r²SCAN+rVV10 run on ZnSnSbP (Cc), at 600 K finished: cubic forces at classical thermal displacements percent of harmonic = 25, four phonon percent of heat carrying phonons scattering = 22, tunnelling percent of conductivity = 2
r²SCAN run on Sr3Ga2N4 (Pnna), at 600 K finished: cubic forces at classical thermal displacements percent of harmonic = 23, four phonon percent of heat carrying phonons scattering = 11, tunnelling percent of conductivity = 36